Computed values

[r2SCAN] Pd6Sn2Sb [P-62m]: Drude plasma energy ħΩ_p = 4.44 eV, rms electron group velocity at EF = 7.47 ×10⁵ m/s, ρλ = 19.8 ×10⁻¹⁶ Ω m², minimum plasma energy ħω_p = 4.38 eV, largest intraband plasma frequency = 4.55 eV, ρλ along the most favorable axis = 18.9 ×10⁻¹⁶ Ω m²
[r2SCAN] SrAu2GaSn [P4/nmm], 119Sn Mössbauer effect: Sn isomer shift δ (vs. CaSnO3 or SnO2) = 2.20 mm/s, tin quadrupole splitting Δ = 1.07 mm/s, zz component of the Sn electric-field-gradient tensor in its principal axis system = -12.9 ×10²¹ V/m², asymmetry parameter η of the Sn EFG tensor = 0.00
[r2SCAN] BaZnGa2 [R-3m]: maximum ρλ over the transport axes = 26.4 ×10⁻¹⁶ Ω m²
[r2SCAN] orthorhombic perovskite CdSnO3: effective mass of electrons = 0.20 m₀